DFT results

K2CoP4O12 (Cc) / r2SCAN+U / net magnetization 0.16 Bohr magnetons per atom
TiNi9Sn2 (P4/mmm) / r²SCAN / number of electrons in occupied 3d states per Ti atom 2.9 / titanium 3d band centre (filled states only, Fermi level at zero) -2.64 eV / number of electrons in occupied 3d states per Ni atom 8.9 / nickel 3d band centre (filled states only, Fermi level at zero) -1.86 eV / number of electrons in occupied 5s states per Sn atom 1.5 / tin 5s band centre (filled states only, Fermi level at zero) -8.60 eV
PbRe2O6 (R-3m) / r²SCAN / normalized volume derivative of the magnetic moment, (V/M)(dM/dV) -1.61 / inverse volume compressibility 121 GPa
SrAs (P-62m) / r2SCAN+rVV10 / electron DOS effective mass 0.45 m₀ / conduction band effective density of states N_c at 300 K 7.5e+18 cm⁻³ / energy distance from the lowest conduction band to the next 0.39 eV / valence-band hole effective mass 0.64 m₀ / hole DOS mass m_dh 1.0 m₀ / effective density of states for holes at T = 300 K 2.5e+19 cm⁻³
B2O3 (P212121) / r²SCAN / G-modulus 169 GPa / elastic modulus 385 GPa / Poisson's coefficient ν 0.14 / crystallographic density D_x 3.23 g/cm3 / inverse volume compressibility 175 GPa / universal anisotropy 0.20 [lab value: B2O3 (amorphous): Poisson's ratio = 0.283 (bent-plate interference fringes), density = 1.8 g/cm³, bulk modulus = 13 GPa (adiabatic); B2O3 (amorphous, glass): shear modulus = 6.55 GPa (298 K), Young's modulus = 17.4 GPa (ultrasonic)]
Mg2Ni2Ta2O9 (P-3c1) / r2SCAN+U / m_h (∥ ab) 5.8 m₀ / c-axis hole mass m_h,c 12 m₀
Cu2HgSnTeS3 (Cm) / r²SCAN / EFG tensor eigenvalue V_zz for Cu 2.20 ×10²¹ V/m² / (V_xx − V_yy)/V_zz at the Cu site 0.47 / magnitude of the Cu quadrupole coupling constant 11.7 MHz / position of the highest-frequency peak in the copper NQR spectrum 6.07 MHz / EFG tensor eigenvalue V_zz for Sn -3.35 ×10²¹ V/m² / (V_xx − V_yy)/V_zz at the Sn site 0.45
Hf2Ga2Al (Fdd2) / r²SCAN / small-sphere absorption in water over the 400–700 nm range 13 μm²/μm³ / small-sphere absorption in water over the 700–1350 nm range 5.4 μm²/μm³
Tl4OTe (P21/m) / r2SCAN+rVV10 / small-sphere absorption in water over the 400–700 nm range 8.9 μm²/μm³ / small-sphere absorption in water over the 700–1350 nm range 1.6 μm²/μm³
BaPdCr2O8 (P-3) / r²SCAN / 15 component of the elastic stiffness tensor in Voigt notation -4.5 GPa
Ca2NiRh3Ge4 (P-4m2) / r²SCAN / formation energy from the elements -0.68 eV atom⁻¹
Na2SrAg2Sb2 (R-3m) / HSE06 / calculated direct gap E_g^dir 0.67 eV / calculated band gap including spin-orbit coupling 0.21 eV / calculated direct band gap with SOC 0.50 eV